Simulation summary

When tetragonal LaPRh (I4₁md) (-1.6% axial strain in the [110] direction) is calculated with r²SCAN, the volume per atom is 20.4 Å³ per atom.